At the HSE06-D3(BJ)//r²SCAN+rVV10 with a ωB97M-V cluster correction level, the etch step (*N)2Si(OH)2 + H2O(g) → (*N)Si(OH)3 + *NH (H2O breaking the Si-N back bond, with a neighbouring group of the surface as the proton's relay; once the site has reacted with 1 H2O) on β-Si3N4(10-10) with 4.5 NH2 and 4.5 NH per nm² (1.32 nm² cell) (remark: not checked against measurements) shows an adsorption energy E_ads before reaction (negative = exothermic) of -0.61 eV and a reaction energy ΔEr (product relative to isolated reactants) of -0.25 eV.
According to r²SCAN+rVV10, the reaction O-H* + InCp → O-In* + CpH (first ligand exchange) on wurtzite ZnO(0001) with a bridging hydroxyl coverage of 5.6 OH/nm² (lateral cell area of 1.08 nm²) (remark: not checked against measurements; a bond of the adsorbed molecule has already changed; the polar slab has an unscreened field) has an E_ads before reaction (negative = bound) of -1.40 eV.
At the rev-vdW-DF2//r²SCAN+rVV10 level, the etch step CH3Cl(g) → CH3 (on 1 Si) + Cl (on 1 Si) (CH3Cl breaking its C-Cl bond) on unpassivated Si(111)-2×2 with adatoms and rest atoms (A = 1.54 nm² per surface cell) (remark: not checked against measurements) shows an E_ads before reaction (negative = bound) of -0.36 eV and a ΔE from the separated reactants to the product of -3.12 eV.
At the RPBE//r²SCAN+rVV10 level, the reaction GeH4(g) + H* → GeH3* + H2(g) (exchange with a surface group; the molecule's Ge atom gives one of its own H atoms to the leaving group, and takes the surface's) at a surface N atom on H-covered (000-1) surface of GaN (3/4 ML H, 1.05 nm² supercell) (remark: not checked against measurements) shows an E_ads before reaction (negative = bound) of 0.09 eV, a reaction energy after desorption of the gaseous product, relative to the separated reactants of 0.54 eV, a reaction energy excluding product desorption (separated reactants to adsorbed products) of 0.53 eV and a desorption energy of the gas-phase product of 0.00 eV.
At the HSE06-D3(BJ)//r²SCAN+rVV10 with a ωB97M-V cluster correction level, the reaction O-AlMeCl* + H2O2 → O-AlCl(OOH)* + CH4 (co-reactant's ligand exchange; following O-H* + AlMe2Cl → O-AlMeCl* + CH4; the grafted Al is bonded to one O and one OH of the surface) on α-cristobalite SiO2(101) with a single-silanol density of 4.9 nm⁻² (lateral cell size 1.63 nm²) (remark: not checked against measurements) shows an adsorption energy E_ads of the reactant (negative = exothermic) of -0.81 eV, a ΔE from infinitely separated reactants to infinitely separated products of -1.45 eV, an energy change on going from infinitely separated reactants to surface-bound products, before any desorb of -1.65 eV and an E_des of the gas-phase product of 0.20 eV.
According to RPBE//r²SCAN+rVV10, the reaction Cl(g) + H* → HCl(g) (abstraction by a radical) at a surface Ge atom on Ge(001)-2x1:H (lateral cell area of 2.56 nm²) (remark: not checked against measurements; an electron probably moves on adsorption; other bonds change too; the surface has already gained unpaired spins) has an E_ads before reaction (negative = bound) of -1.41 eV.
According to RPBE//r²SCAN+rVV10, the etch step (*Ge)GeCl3 + Cl(g) → *Ge• + GeCl4(g) (Cl• breaking the last Ge-Ge back bond; once the site has reacted with 2 HCl) on Ge(111) with one H on each top Ge atom (A = 1.25 nm² per surface cell) (remark: not checked against measurements; without the halogen atom's spin-orbit coupling) has an E_ads before reaction (negative = bound) of -0.27 eV.
At the r²SCAN+rVV10 level, the reaction H2O(g) + Cl* → OH* + HCl(g) (exchange with a surface group; the molecule's H atom bonds to the surface group's Cl atom, and the rest of the molecule stays on the surface) at a surface Al atom on otherwise clean AlN(11-20) surface (an adjacent nitrogen terminated by hydrogen, lateral cell area 1.07 nm²) (remark: not checked against measurements) shows an adsorption energy E_ads of the reactant (negative = exothermic) of -2.14 eV and a ΔE from infinitely separated reactants to infinitely separated products of 0.41 eV.
At the r²SCAN+rVV10 level, the reaction O-H* + ZnMe2 → O-ZnMe* + CH4 (first ligand exchange) on amorphous InGaZnO4 surface with 6.9 OH groups per square nanometer (lateral cell size 1.16 nm²) (remark: not checked against measurements; one patch of a glass that a learned potential made) shows an adsorption energy E_ads of the reactant (negative = exothermic) of -1.03 eV, a ΔE from infinitely separated reactants to infinitely separated products of -1.26 eV, a ΔE_rxn (separated reactants → separated products, best site found) of -1.49 eV, an energy change on going from infinitely separated reactants to surface-bound products, before any desorb of -1.52 eV and an E_des of the gas-phase product of 0.26 eV.
According to r²SCAN+rVV10, the reaction InCH3(g) + H* → InH(CH3)* (insertion in a surface bond) at a surface N atom on H-covered (000-1) surface of InN (3/4 ML H, 1.30 nm² supercell) (remark: not checked against measurements) has an E_ads before reaction (negative = bound) of -1.49 eV and a ΔE_rxn from the separated reactants to the product of -0.92 eV.
According to RPBE//r²SCAN+rVV10, the reaction H2Se(g) → SeH* + H* (dissociative adsorption; SeH goes to the Ga atom and H to the As atom) at two bonded surface atoms (bare Ga and bare As) on clean GaAs(110) (1.35 nm² cell) (remark: not checked against measurements) has an E_ads before reaction (negative = bound) of -0.24 eV and a ΔE_rxn from the separated reactants to the product of -0.47 eV.
According to HSE06-D3(BJ)//r²SCAN+rVV10, the etch step CH2F2(g) → CH2F (on 1 As) + F (on 1 Ga) (CH2F2 breaking its C-F bond) on bare In0.5Ga0.5As(110) (1.46 nm² cell) (remark: not checked against measurements; the alloy is an ordered stand-in) has an adsorption energy E_ads before reaction (negative = exothermic) of -0.36 eV and a reaction energy ΔEr (product relative to isolated reactants) of -0.92 eV.
According to RPBE//r²SCAN+rVV10, the reaction NH3(g) → NH2* + H* (dissociative adsorption; NH2 goes to the Ga atom and H to the Sb atom) at two bonded surface atoms (bare Ga and bare Sb) on clean (110) surface of GaSb (lateral cell area of 1.58 nm²) (remark: not checked against measurements) has an E_ads before reaction (negative = bound) of -0.63 eV and a ΔE_rxn from the separated reactants to the product of 0.80 eV.
At the RPBE//r²SCAN+rVV10 level, the reaction AlMe3 → AlMe2* + Me* (dissociative adsorption) on bare MgO(100) (1.41 nm² cell) (remark: not checked against measurements) shows an E_ads before reaction (negative = bound) of -0.65 eV and a ΔE_rxn from the separated reactants to the product of 1.20 eV.
At the HSE06-D3(BJ)//r²SCAN+rVV10 level, the ligand transfer F* + SiCl(CH3)3 → Cl* + SiF(CH3)3, which hands Cl to a top Al atom (originally bonded to 5 F) on α-AlF3(01-12) at its fivefold site (1.92 nm² cell) (remark: not checked against measurements) shows an E_ads before reaction (negative = bound) of -1.09 eV and an E(adsorbed products) − E(separated reactants) of -1.09 eV.
According to rev-vdW-DF2//r²SCAN+rVV10, the reaction AsH3(g) + Cl* → AsH2* + HCl(g) (exchange with a surface group; the molecule's H atom bonds to the surface group's Cl atom, and the rest of the molecule stays on the surface) at a surface In atom on otherwise bare InP(110) (co-adsorbed H on an adjacent P, slab supercell with 1.47 nm² surface area per side) (remark: not checked against measurements) has an E_ads before reaction (negative = bound) of -0.71 eV, a reaction energy after desorption of the gaseous product, relative to the separated reactants of 0.70 eV, a reaction energy excluding product desorption (separated reactants to adsorbed products) of 0.36 eV and a desorption energy of the gas-phase product of 0.34 eV.